First-principles data

Compound & Symmetry & Method & Result \\
\hline
TaNbP$_{2}$ & Cm & DFT (PBEsol) & shear modulus (Hill average) 117.4 GPa; Young's modulus (Hill average) 297.0 GPa; Poisson's ratio (Hill average) 0.265 \\
Pb$_{4}$SSe$_{2}$Te & C2/m & MACE-MPA-0 (machine-learned potential) & shear modulus (Hill average) 20.85 GPa; Young's modulus (Hill average) 53.69 GPa; Poisson's ratio (Hill average) 0.288; longitudinal speed of sound in a polycrystal 3.006 km/s; transverse speed of sound in a polycrystal 1.641 km/s; elastic Debye temperature 174.0 K \\
BaFeNiAl$_{9}$ & P$\bar{6}$m2 & PET-OMat-S (machine-learned potential) & shear modulus (Hill average) 57.35 GPa; Young's modulus (Hill average) 138.8 GPa; highest zone-centre vibration of the computed cell 454.6 cm⁻¹; energy of mixing from BaFe2Al9 and BaNi2Al9 in the P6/mmm structure -23.68 meV/atom; Poisson's ratio (Hill average) 0.210; longitudinal speed of sound in a polycrystal 6.447 km/s \\
Zn$_{2}$SeTe & P3m1 & Stillinger-Weber (force field) & shear modulus (Hill average) 32.72 GPa; Young's modulus (Hill average) 86.13 GPa; elastic constant C11 132.3 GPa; elastic constant C12 63.27 GPa; elastic constant C13 49.14 GPa; elastic constant C33 118.8 GPa \\
Ga$_{3}$AlSbPAs$_{2}$ & Pm & DFT (PBEsol) & shear modulus (Hill average) 40.51 GPa; Young's modulus (Hill average) 101.5 GPa; highest zone-centre vibration of the computed cell 397.2 cm⁻¹; energy of mixing from Ga3AlP2As2 and Ga3AlSb2As2 in the Pm structure 13.21 meV/atom \\
BaSr$_{2}$Ti$_{3}$O$_{9}$ & P$\bar{3}$m1 & rigid-ion Morse (force field) & shear modulus (Hill average) 92.46 GPa; Young's modulus (Hill average) 234.0 GPa; highest zone-centre vibration of the computed cell 787.8 cm⁻¹; energy of mixing from BaTiO3 and SrTiO3 in the Pm-3m structure 3.460 meV/atom; Poisson's ratio (Hill average) 0.266; longitudinal speed of sound in a polycrystal 7.332 km/s \\
Sc$_{4}$AlN$_{5}$ & Immm & PET-OMAD-S (machine-learned potential) & shear modulus (Hill average) 159.2 GPa; Young's modulus (Hill average) 381.3 GPa; Poisson's ratio (Hill average) 0.197; longitudinal speed of sound in a polycrystal 9.874 km/s; transverse speed of sound in a polycrystal 6.064 km/s; elastic Debye temperature 906.6 K \\
SnSiGe$_{2}$ & P$\bar{4}$m2 & PET-OMAD-S (machine-learned potential) & shear modulus (Hill average) 28.75 GPa; Young's modulus (Hill average) 74.42 GPa; energy of mixing from SiGe and SnGe in the F-43m structure 38.55 meV/atom; Poisson's ratio (Hill average) 0.294; longitudinal speed of sound in a polycrystal 4.477 km/s; transverse speed of sound in a polycrystal 2.417 km/s \\
InSc$_{2}$AlO$_{6}$ & R3 & DFT (LDA) & shear modulus (Hill average) 93.66 GPa; Young's modulus (Hill average) 243.3 GPa; elastic constant C11 359.1 GPa; elastic constant C12 167.8 GPa; elastic constant C13 127.0 GPa; elastic constant C33 277.6 GPa \\
Zn$_{8}$SeS$_{3}$Te$_{4}$ & I$\bar{4}$m2 & Stillinger-Weber (force field) & shear modulus (Hill average) 33.41 GPa; Young's modulus (Hill average) 88.71 GPa; highest zone-centre vibration of the computed cell 419.2 cm⁻¹; energy of mixing from Zn2SeTe and Zn2STe in the P-4m2 structure 1.546 meV/atom; Poisson's ratio (Hill average) 0.328; longitudinal speed of sound in a polycrystal 5.051 km/s \\
Na$_{4}$Br$_{3}$Cl & Pm$\bar{3}$m & DFT (PBEsol) & shear modulus (Hill average) 12.89 GPa; Young's modulus (Hill average) 32.52 GPa; energy of mixing from NaCl and NaBr in the Fm-3m structure 8.406 meV/atom; Poisson's ratio (Hill average) 0.262; longitudinal speed of sound in a polycrystal 3.615 km/s; transverse speed of sound in a polycrystal 2.054 km/s \\
Mg2CdZnS2O2 & Pm & MACE-MPA-0 (machine-learned potential) & shear modulus (Hill average) 26.99 GPa; Young's modulus (Hill average) 71.96 GPa; highest zone-centre vibration of the computed cell 515.4 cm⁻¹; energy of mixing from Mg2CdZnO4 and Mg2CdZnS4 in the Pm structure 38.91 meV/atom; Poisson's ratio (Hill average) 0.333; longitudinal speed of sound in a polycrystal 5.345 km/s \\
Cd$_{2}$Hg$_{3}$Se$_{2}$Te$_{3}$ & Cm & MACE-MPA-0 (machine-learned potential) & shear modulus (Hill average) 13.51 GPa; Young's modulus (Hill average) 35.99 GPa; Poisson's ratio (Hill average) 0.332; longitudinal speed of sound in a polycrystal 2.850 km/s; transverse speed of sound in a polycrystal 1.429 km/s; elastic Debye temperature 146.8 K \\
S1 Se1 Te2 Zn4 & P3m1 & SevenNet-l3i5 (machine-learned potential) & shear modulus (Hill average) 18.32 GPa; Young's modulus (Hill average) 48.94 GPa; elastic constant C11 72.09 GPa; elastic constant C12 41.08 GPa; elastic constant C13 31.86 GPa; elastic constant C33 93.64 GPa \\
CoNi$_{4}$Al$_{5}$ & Cmmm & MACE-MPA-0 (machine-learned potential) & shear modulus (Hill average) 76.37 GPa; Young's modulus (Hill average) 199.9 GPa; Poisson's ratio (Hill average) 0.309; longitudinal speed of sound in a polycrystal 6.801 km/s; transverse speed of sound in a polycrystal 3.578 km/s; elastic Debye temperature 521.3 K \\
BiSbSe$_{3}$ & R3m & PBEsol+D3 & shear modulus (Hill average) 30.75 GPa; Young's modulus (Hill average) 77.11 GPa; elastic constant C11 102.2 GPa; elastic constant C12 28.30 GPa; elastic constant C13 36.81 GPa; elastic constant C33 67.16 GPa \\